tungstenite (WS2) [P63/mmc, #194], Mo_W-H_i complex, 2H stacking, cell parameters taken from experiment, defect charge +1 / r2SCAN (remark: such values missed their lab check, which had only other elements) / ΔEB(W 4f) w.r.t. perfect bulk (initial-state approx., 1 atom, 4.0 Å from defect center) 0.78 eV / initial-state ΔEB(S 2p) w.r.t. perfect crystal (avg. of 2 atoms at r = 4.5 Å from defect center, lower-valued of 2 site types at this r) 0.34 eV / initial-state S 2p core-level binding energy shift relative to the pristine crystal for an atom 4.5 Å from the defect center (higher value of 2 inequivalent site types at that distance) 0.55 eV